Calculated properties

Br-covered Al(110) at a coverage of 8.9 Br atoms/nm², starting from the clean surface, reaction Br(g) → Br(surface), in-plane supercell area: 0.90 nm2; r²SCAN+rVV10 (remark: this method missed its lab check; a rebuilt layer, which a real surface needn't reach); mean reaction energy (from zero up to this coverage): -3.24 eV
freestanding ZrO2 membrane with (001) faces and 6 cation layers, derived from the polar oIII polymorph (Pca2_1), polar axis ∥ c, 1×2 cell (53 Å²), OH⁻ adsorption on the (+) face and H⁺ adsorption on the (−) face, 3 each per cell; r²SCAN+rVV10 (remark: not checked against measurements); effective coordination number in cation layer 1 (counted from the polarization's positive face): 5.8; effective coordination number in cation layer 2 (counted from the polarization's positive face): 6.7; effective coordination number in cation layer 3 (counted from the polarization's positive face): 6.7; effective coordination number in cation layer 4 (counted from the polarization's positive face): 6.7; effective coordination number in cation layer 5 (counted from the polarization's positive face): 6.6; effective coordination number in cation layer 6 (counted from the polarization's positive face): 5.8
Hf6PtAl2 [P-62m], r2SCAN-optimized geometry; LAK + Boltzmann transport with a constant mean free path (remark: the same calculation in r2SCAN missed its lab check; so anisotropic that a polycrystal's value can lie far from the mean); apparent carrier density from the size of the mean Hall coefficient at 295 K: 1.53 ×10²² cm⁻³; Hall mobility at 295 K per nm of mean free path: 2.74 cm²/(V s)
AlH* dissociation to Al* and H* on the Cu(111) surface; rev-vdW-DF2; Al-H distance in the transition state (breaking bond): 1.94 Å; magnitude of the transition state's imaginary frequency (rigid slab): 265 cm-1; net Bader charge on the adsorbate in the transition state: 0.52 e; zero-point correction to the forward barrier: -0.05 eV
TiN, migration of the F_N–V_N pair, path: the lowest for long-range travel; DFT-r2SCAN (remark: a rival form or path lies close; not checked against measurements); migration volume (positive if pressure raises the barrier): 5.2 Å³; slope of the migration barrier with tensile biaxial strain in the (001) plane (minimum over orientations): -197 meV/%; slope of the migration barrier with tensile biaxial strain in the (001) plane (maximum over orientations): -94 meV/%; slope of the migration barrier with tensile strain under uniaxial stress along [100] (minimum over orientations): -109 meV/%; slope of the migration barrier with tensile strain under uniaxial stress along [100] (maximum over orientations): -24 meV/%
an isolated pair of neutral Zn and Pb atoms, lowest electronic state found; scalar-relativistic r²SCAN; highest occupied orbital energy (1.4 Å apart): -5.63 eV; highest occupied orbital energy (1.5 Å apart): -5.58 eV; highest occupied orbital energy (1.6 Å apart): -5.38 eV; highest occupied orbital energy (1.8 Å apart): -5.07 eV; highest occupied orbital energy (2 Å apart): -4.82 eV; highest occupied orbital energy (2.2 Å apart): -4.61 eV
β-Si3N4, Nb replacing Si (Nb_Si), +1 charge state, 1 × 10²⁰ defects per cm³, excluding scattering by free carriers, isotropic average; HSE06 (partly with r²SCAN force constants) + T-matrix and Boltzmann transport (remark: the same calculation in r2SCAN missed its lab check on dopants that give free carriers; may not be converged in the phonon mesh; this method makes the pure crystal's conductivity far too high); lattice thermal conductivity at 300 K (with only the defect's mass change): 102 W/(m K)
bare monoclinic HfO2(-111), C atom (in C2H6N; bonded to 3 H and N; C-N 1.48 Å) of the adsorbed product of the step SiMe3(NMe2) → SiMe3* + NMe2*, coverage 0.76 per nm²; PBEsol ΔSCF on r²SCAN+rVV10 geometries (remark: not checked against measurements; the product may have lower forms); core-level C 1s binding-energy shift (relative to C bonded to 3 H and N in gaseous SiMe3(NMe2)): -0.44 eV